DFT results

Within r2SCAN, a sheet of gallium sulfide (GaS) is found to have a conduction band minimum below the vacuum level of 3.75 eV.
Within HSE06@PBE, a neutral Te vacancy defect (Vac(Te)) (3-fold site) in a sheet of GeSb2Se2Te2 (28 atoms per supercell) (remark: doubtful) is found to have a conduction band minimum below the vacuum level of 4.01 eV.
Within r2SCAN+D3(BJ), a sheet of ZrHfS2Se2 (Cm) (2-layer) (remark: doubtful) is found to have a conduction band minimum below the vacuum level of 5.21 eV.
In the lab, NaI (Fm-3m) shows an electron affinity of 1.5 eV. Within PBEsol, a (110) slab of sodium iodide (NaI) (Fm-3m) (6.8-Å-thick slab) is found to have a conduction band minimum below the vacuum level of 2.43 eV.
a ZrNF(110) slab (F-43m) (5.5-Å-thick slab) was studied in HSE06, where its conduction band minimum below the vacuum level equals 1.84 eV.
a zinc-blende SiGe(110) slab (H-passivated thin film, t = 7.9 Å) was studied in PW91, where its conduction band minimum below the vacuum level equals 3.39 eV.
a Na4H3F(110) slab (P4/mmm) (12.0-Å-thick slab) was studied in HSE06@PBE, where its conduction band minimum below the vacuum level equals 0.76 eV.
A sheet of zirconium selenide (ZrSe2) was studied in MS2, where its conduction band minimum below the vacuum level equals 5.15 eV.
Within HSE06+D3(BJ), a SnSiO4(100) slab (Pmn2_1) (4.5-Å-thick slab) (remark: doubtful: the cell's symmetry or starting geometry may have kept it from a lower structure) is found to have a conduction band minimum below the vacuum level of 6.86 eV.
Within PBE+D3, a NaGeN(11-20) slab (P6_3mc) (7.8-Å-thick slab) is found to have a conduction band minimum below the vacuum level of 1.98 eV.
A sheet of W2S3Se (Cm) (2-layer) was studied in LDA (remark: doubtful), where its conduction band minimum below the vacuum level equals 4.05 eV.
Within PBE0@PBE, the (010) surface of cotunnite-type CaH2 (Pnma) (5.3 Å film) is found to have a conduction band minimum below the vacuum level of 0.57 eV.
A sheet of Sb4Se3Te3 was studied in HSE06 (remark: doubtful), where its conduction band minimum below the vacuum level equals 4.32 eV.
Within PBE, a MgGeP2(010) slab (Pna2_1) (12.2-Å-thick slab) is found to have a conduction band minimum below the vacuum level of 4.07 eV.
Within PBE, the (11-20) surface of MgZnO2 (P3m1) (9.9 Å film) is found to have a conduction band minimum below the vacuum level of 3.73 eV.
Within r2SCAN, the (110) surface of Sn2GeSi (C2/m) (12.2 Å film, hydrogen-capped) is found to have a conduction band minimum below the vacuum level of 3.83 eV.
Within PBEsol, a (110) slab of calcium chloride (CaCl2) (Fm-3m) (9.4-Å-thick slab) is found to have a conduction band minimum below the vacuum level of 1.74 eV.
A sheet of Sn3SeS5 (R3) (2-layer) was studied in HSE06 (remark: doubtful), where its conduction band minimum below the vacuum level equals 5.12 eV.
Within PBEsol, the (110) surface of NbCoSn (F-43m) (8.3 Å film) is found to have a conduction band minimum below the vacuum level of 4.36 eV.
A sheet of SnGeS3 (P21/c) (1 layer) was studied in PBEsol, where its conduction band minimum below the vacuum level equals 3.75 eV.
Within HSE06@PBE, the (0001) surface of alpha-quartz GeO2 (P3221) (5.7 Å film) is found to have a conduction band minimum below the vacuum level of 5.68 eV.
A sheet of P-WCu2S4 (3-layer) was studied in r2SCAN+D3(BJ), where its conduction band minimum below the vacuum level equals 4.24 eV.
Within PBE, a sheet of Sb2Se3 is found to have a conduction band minimum below the vacuum level of 4.46 eV.
The (100) surface of Li3Ga2AlO6 (C2/m) (12.9 Å film) was studied in PBE, where its conduction band minimum below the vacuum level equals 3.02 eV.
A (11-20) slab of lanthanum yttrium oxide (LaYO3) (P3m1) (7.6-Å-thick slab) was studied in optB88-vdW, where its conduction band minimum below the vacuum level equals 1.65 eV.
a BiNaSSe(100) slab (Pmn2_1) (8.4-Å-thick slab) was studied in PBEsol, where its conduction band minimum below the vacuum level equals 3.92 eV.
In the lab, BN (cubic, F-43m) shows an electron affinity of -0.3 eV. Within LDA, a sheet of BN (P-6m2) (2-layer) (remark: doubtful) is found to have a conduction band minimum below the vacuum level of 1.82 eV.
Within HSE06@PBE, a (001) film of magnesium sulfide (MgS) (~10 Å thick, outermost Mg replaced by Ca) is found to have a conduction band minimum below the vacuum level of 1.36 eV.
The (001) surface of V4GaS8 (F-43m) (4.8 Å film) was studied in PBEsol, where its conduction band minimum below the vacuum level equals 5.20 eV.
Within HSE06, a neutral Se vacancy defect (Vac(Se)) in a sheet of Zr3S4Se2 (27 atoms per supercell) (remark: doubtful) is found to have a conduction band minimum below the vacuum level of 4.74 eV.
Within PBE, an AlGa2AsSb2(010) slab (Imm2) (8.6-Å-thick slab) is found to have a conduction band minimum below the vacuum level of 3.92 eV.
The (010) surface of Si3Ge2Sn (Imm2) (6.0 Å film, hydrogen-capped) was studied in PW91, where its conduction band minimum below the vacuum level equals 3.50 eV.